## TaW (Cmmm), (100) face, t_film = 8.0 Å
EAM (force field) results
surface energy: 2.65 J m⁻²

## InGaScAlO6 (Cm)
PBEsol results
harmonic mean of the directional hole effective masses: 2.093 m_e

## Mg2ZnSSe2 (I-4m2)
r²SCAN results
lattice parameter a: 4.070 Å
unit-cell parameter c: 17.29 Å

## WMoTe4 (Pmmn)
HSE06@PBE results
calculated VBM–CBM gap: 1.15 eV